Calculations on InAl5As3P3 [P3m1] (external pressure of 3 GPa) with HSE06 hybrid DFT yield a volumetric change of -3.464 %.